{"formula": "B2 RuAl", "sg": "Pm-3m, #221", "xc": "optB88-vdW", "change in relaxed volume from rev-vdW-DF2's [%]": 0.9}
{"formula": "aqueous equilibrium [NbO(OH)4(H2O)]⁻ + C4H6O6 ⇌ [NbO(C4H4O6)(OH)2]⁻ + 3 H2O", "case": "ligand, in any protonation state: L-tartrate", "xc": "ωB97M-V/C-PCM//B3LYP-D4 with no outer waters", "remark": "not checked against measurements, and ωB97M-V/SMD's mean absolute error on binding constants is 8.1 log units", "log10 of the equilibrium constant at 25 °C": 14.6}
{"formula": "amorphous In-Ga-O with In:Ga = 3:1", "case": "O atom (bonded to 3 In at 2.07 to 2.18 Å), quenched structure 2, no defects", "xc": "LAK on r2SCAN geometries", "remark": "such values missed their lab check; a learned potential made the glass", "quadrupole coupling C_Q of ¹⁷O [MHz]": 2.58}
{"formula": "amorphous Al2O3 with 7.2 OH/nm²", "case": "reaction [C5HF6O2]* + MoO2Cl2 → Cl* + [C5HF6O2]MoO2Cl at a full inhibitor layer of hexafluoroacetylacetone (enol) (bound by Hhfac + OH* → C5HO2F6* + H2O; 2.7 per nm²), less one molecule per cell,, 1.11 nm² surface unit cell", "xc": "HSE06-D3(BJ)//r2SCAN+rVV10", "remark": "not checked against measurements; one patch of a glass that a learned potential made; the slab has a lower form", "reaction energy (from the separated reactants to the separated products) [eV]": 0.95}
{"formula": "m-ZrO2", "case": "carbon interstitial, charge +3, spin 1/2, about C1 symmetry, nucleus: Zr with 7 O at 2.02 to 2.37 Å, 4.56 Å from the atom with the most spin", "xc": "r2SCAN on HSE06 geometries", "remark": "this charge is never the stable one", "quadrupole coupling eQVzz/h of ⁹¹Zr [MHz]": -38.3, "net spin on the atom (in its Voronoi cell) [electrons]": 0.006}
{"formula": "4H-SiC", "case": "arsenic–vacancy complex (As_Si–V_C), hexagonal-site C plus hexagonal-site Si, spin moment 1 μB at q = +2, 0 μB at q = +1", "xc": "HISS", "mass-weighted displacement ΔQ between the charge states (+2/+1) [amu^½ Å]": 1.50, "largest displacement of an atom between the charge states (+2/+1) [Å]": 0.14}
{"formula": "a Si dangling bond (backed by two Ge and one O) near the interface of HfO2/SiO2 on Si0.75Ge0.25(001) strained to Si", "case": "0.4 Å into the Si0.75Ge0.25 from interface 4, the lower (001) face of Si0.75Ge0.25 against SiO2, total charge 0, reaction: Si-H + H′2 → Si-H′ + HH′", "xc": "r2SCAN + transition-state theory with a kT/h prefactor", "remark": "one path at one site in one model; the same calculation in HSE06 missed its lab check", "log10 of the zero-point-corrected reverse rate per second (at 125 °C)": -16.3, "log10 of the zero-point-corrected reverse rate per second (at 400 °C)": -4.2}
{"formula": "bare bixbyite In2O3(111)", "case": "ligand transfer O* + COF2 → O-COF* + F*, which hands F to a top In atom (originally bonded to 5 O), 1.78 nm² cell", "xc": "ωB97M-V//r2SCAN+rVV10", "remark": "not checked against measurements; the ligand ends on another atom", "reaction energy (from the separated reactants to the product, at the best site found) [eV]": -2.60}
{"formula": "the gas-phase reaction Ti(CH3)2Cp2 → Ti(CH3)2Cp + Cp", "xc": "a collision-limit estimate on r2SCAN-D4//PBE0-D3(BJ) with Lindemann falloff", "remark": "not checked against measurements", "log10 of an upper bound on the rate constant in s⁻¹ (300 °C, in 100 Pa of N2)": -6.4}
{"formula": "amorphous InGaZnO4 with 6.9 OH groups/nm²", "case": "O atom (in C6H15O3Si; bonded to C and Si) of the adsorbed product of the step O-H* + Si(OEt)4 → O-Si(OEt)3* + EtOH, surface coverage 0.86 nm⁻²", "xc": "HSE06 ΔSCF on r2SCAN+rVV10 geometries", "remark": "its lab check passed, but had no case like this; one small patch, and a learned potential made the glass; the surface is metastable, as it has a lower form; the product may have lower forms", "core-level O 1s binding energy (from the vacuum level of the adsorbate-free surface, calibrated to one measured line) [eV]": 536.84, "core-level O 1s binding-energy shift (relative to the substrate's own line) [eV]": 2.31}
{"formula": "the gas-phase reaction SiCl(OH)3 → Si(OH)3 + Cl", "xc": "PBE0-D3(BJ)", "Si-Cl distance to the leaving ligand in the reactant [Å]": 2.059, "total Wiberg-Mayer bond order to the leaving ligand": 0.84, "relaxed force constant of the bond that breaks [N/m]": 266, "Bader charge on the leaving ligand in the reactant [e]": -0.79, "electronic dissociation energy to unrelaxed fragments [kJ/mol]": 494}
{"formula": "H-atom loss on electron ionization of gaseous AsH2 (products: AsH⁺ + H + 2 e⁻)", "xc": "B2GP-PLYP-D3(BJ)//ωB97X-D3(BJ)", "remark": "not checked against measurements", "thermochemical threshold energy at 0 K [eV]": 12.34}